{"compound": "bare Ru(0001) surface relative to amorphous HfO₂ with 6.7 OH nm⁻²", "system": "initial uptake of tetrakis(dimethylamido)hafnium after the inhibitor diethyl sulfide (100 Pa; a full layer wherever it stays), under 10 Pa of precursor", "method": "transition-state theory on optB88-vdW//r2SCAN+rVV10 (no better than guessing on published processes)", "remark": "r2SCAN+rVV10 missed its lab check on sticking probabilities; first steps on ideal surfaces, not a film's selectivity; one patch of a glass that a learned potential made; this approach missed its lab check on selectivity; uptake on Ru(0001) is rough", "lg of the substrate-to-substrate uptake rate ratio, Ru(0001) divided by HfO₂, T = 150 °C": -12.1, "lg of the substrate-to-substrate uptake rate ratio, Ru(0001) divided by HfO₂, T = 250 °C": -11.8, "lg of the substrate-to-substrate uptake rate ratio, Ru(0001) divided by HfO₂, T = 350 °C": -11.6}